Calculated properties

compound; symmetry; system; theory; calculated band-gap energy [eV]
HfZr4C2N3; No. 160; 8 GPa; r²SCAN+rVV10; 0.0
Ge2C3; No. 166; -; DFT (PBEsol); 0.0